[r2SCAN] TiSn2O6 (110) in P42/mnm: surface energy = 1.0 J/m2
[r2SCAN] AcAsS (001) in P4mm: surface energy = 0.6 J/m2
[r2SCAN+rVV10] Rb4AsBr3 (101) in P21: surface energy = 0.2 J/m2
[r2SCAN] AlTaO4 in C2/m, (110) surface: surface energy = 1.1 J/m2
[r2SCAN] Mg6TiO8 (20-1) in C2/m (remark: may be polar): surface energy = 2.4 J/m2
[r2SCAN] LuSc2WRu4 in P4/mmm, (110) surface: surface energy = 2.4 J/m2
[r2SCAN+rVV10] TbCuS2 in P21/c, (011) surface: surface energy = 0.8 J/m2
[r2SCAN+rVV10] Cs3CaSn2Br9 (211) in Ima2: surface energy = 0.2 J/m2
[r2SCAN+rVV10] CsZr4N5 (010) in Cmmm: surface energy = 1.3 J/m2
[r2SCAN] Ag5CuV2O8 (11-1) in P1 (remark: may be polar): surface energy = 0.5 J/m2
[r2SCAN] titanium(IV) oxide (100) in Pnnm: surface energy = 0.4 J/m2; vs lab value: TiO2 (rutile, P42/mnm): mean surface energy 2.2 J/m² (calorimetry)
[r2SCAN] Zr2In2C (0001) in P-3m1: surface energy = 0.8 J/m2
[r2SCAN] Ti3GeO8 (101) in P-4m2: surface energy = 0.8 J/m2
[r2SCAN] Na4Cu6Mg2As4S13 (110) in I-42m: surface energy = 0.3 J/m2
[r2SCAN+rVV10] Mg9Zn2As4Te5 (01-18) in R-3m: surface energy = 0.6 J/m2
[r2SCAN] ScAlGeO5 (021) in Pbam: surface energy = 1.3 J/m2